formula & space group & case & theory & result & measured \\
\hline
SnSi$_{5}$N$_{8}$ & Pm & - & HSE06+BSE & exciton binding energy (lowest direct state) 0.682 eV; first bright exciton energy E$_{X}$ 4.131 eV; n at 589 nm including e–h interaction 2.096 & - \\
PbSi$_{4}$O$_{9}$ & P$\bar{6}$c2 & - & HSE06+BSE & exciton binding energy (lowest direct state) 0.860 eV; n at 589 nm including e–h interaction 1.865 & - \\
Ca2SCl2 & P-3m1 & - & HSE06+BSE & exciton binding energy (lowest direct state) 0.848 eV; first bright exciton energy E$_{X}$ 4.493 eV; n at 589 nm including e–h interaction 1.993 & - \\
AsP & P21/m & sheet, 1 layer & HSE06+BSE & exciton binding energy (lowest direct state) 0.702 eV; first bright exciton energy E$_{X}$ 1.674 eV & - \\
NbYb$_{2}$AsO$_{8}$ & I$\bar{4}$m2 & - & HSE06+BSE & exciton binding energy (lowest direct state) 0.965 eV; first bright exciton energy E$_{X}$ 5.194 eV; n at 589 nm including e–h interaction 1.991 & - \\
rutile MgF$_{2}$ & P4$_{2}$/mnm & - & HSE06+BSE & exciton binding energy (lowest direct state) 1.774 eV; n at 589 nm including e–h interaction 1.435 & refractive index = 1.34 (polycrystal, at 5000 nm, pressed) \\
InSbSe & Cm & sheet, 1 layer & HSE06+BSE & exciton binding energy (lowest direct state) 0.623 eV; first bright exciton energy E$_{X}$ 1.813 eV & - \\
HfBaAsPO$_{8}$ & Cm & - & HSE06+BSE & exciton binding energy (lowest direct state) 1.602 eV; first bright exciton energy E$_{X}$ 4.925 eV; n at 589 nm including e–h interaction 1.807 & - \\
Ga2S3 & Cmc21 & sheet, 1 layer & HSE06+BSE & exciton binding energy (lowest direct state) 0.707 eV; first bright exciton energy E$_{X}$ 2.305 eV & - \\
GeI$_{2}$ & P6$_{3}$mc & sheet, 1 layer & HSE06+BSE & exciton binding energy (lowest direct state) 0.714 eV; first bright exciton energy E$_{X}$ 2.551 eV & - \\
SnFBr & P2$_{1}$/m & sheet, 1 layer & HSE06+BSE & exciton binding energy (lowest direct state) 1.454 eV; first bright exciton energy E$_{X}$ 2.465 eV & - \\
ZnTaVO6 & Cm & - & HSE06+BSE & exciton binding energy (lowest direct state) 0.951 eV; first bright exciton energy E$_{X}$ 3.237 eV; n at 589 nm including e–h interaction 2.311 & - \\